alpha-quartz SiO2 (P3121), +1.5% biaxial strain in the (0001) plane / PBEsol / energy difference ΔE with respect to the unstrained lattice 0.798 meV atom⁻¹ / mean in-plane normal stress in the tension-positive convention 1.046 GPa
hexagonal GeTe (P6₃/mmc, No. 194) / PBEsol / computed band gap 0.0 eV; vs measured: GeTe (amorphous): optical gap 0.52 eV (298 K, photon energy where absorption coefficient is 100 cm-1)
hexagonal AuAg (P6̄m2, No. 187) / MS2 (remark: doubtful) / D(E) averaged from about 0.2 eV below to about 0.2 eV above E_F 0.296 states/eV per atom / ΔE relative to the CuPt-type structure 12.96 meV atom⁻¹
Cd3ZnBr8, sheet / AM05 / computed minimum vertical band gap 3.651 eV